dried amorphous SiO2 surface with strained, exposed Si and a free OH density of 1.4 nm⁻², Mg atom (bonded to 6 C, and to O of the surface) of intact adsorbed MgCp2, adsorbate coverage of 0.69 per nm² / PBEsol ΔSCF on r2SCAN+rVV10 geometries (remark: its lab check passed, but had no case like this; one small patch, and a learned potential made the glass; the surface is metastable, as it has a lower form; partly dissociated, with a bond stretched by over 18%; its calibration, in a metal, may not carry over; at best metastable, as a reacted form is lower) / Mg 2p3/2 core-level binding energy (CLBE, from the surface's pre-adsorption vacuum level, aligned to one measured peak): 57.07 eV
bare Cu(100) slab, Mg atom (in C5H5Mg; bonded to 5 C, and to 4 Cu of the surface) of reacted MgCp2 (split into C5H5Mg (on Cu) and C5H5 (on Cu)), adsorbate coverage of 0.99 per nm² / PBEsol ΔSCF on r2SCAN+rVV10 geometries (remark: its lab check passed, but had no case like this; its calibration, in a metal, may not carry over; other products may be lower) / EB(Mg 2p3/2) (EF = 0, calibrated to one experimental line): 49.76 eV
hydroxylated (111) surface of MgO with a bridging OH coverage of 13.1 nm⁻², surface Mg atom (bonded to 5 O, and to F of the adsorbate; 1.1 Å below the adsorbate-free surface's top heavy atom; one of 3 alike) beside reacted CF2 (split into CHFO (with OH from the slab, with no bond to the surface) and F (on Mg)), adsorbate coverage of 1.09 per nm² / r2SCAN ΔSCF on r2SCAN+rVV10 geometries (remark: its lab check passed, but had no case like this; its calibration, in a metal, may not carry over; other products may be lower) / Mg 2p3/2 core-level binding energy (CLBE, from the surface's pre-adsorption vacuum level, aligned to one measured peak): 51.90 eV